DFT results

BaGeTeO6 (P312, No. 149) by r2SCAN+U -> compression modulus 106 GPa
La2Ni4AlSi3 (P-4m2) by r2SCAN -> compression modulus 125 GPa
Ti4NbIn3 (P4/mmm) by r2SCAN+rVV10 -> compression modulus 120 GPa
Ca2NiPd2 (Immm, No. 71) by r2SCAN -> compression modulus 78 GPa
NbRu3C (Pm-3m) by r2SCAN -> compression modulus 302 GPa
Heusler MgNi2Sb by PBEsol -> compression modulus 127 GPa
BaGaGe (P63/mmc, No. 194) by r2SCAN -> compression modulus 46 GPa
Lu2MnCo2 (Immm) by r2SCAN -> compression modulus 92 GPa